First-principles data

In3Al2P3As2 in Cm
functional: rSCAN
calculated band gap: 1.47 eV

U2Zr in P6/mmm
functional: r2SCAN
lowest optical phonon at the zone centre (negative if imaginary): 108.9 cm⁻¹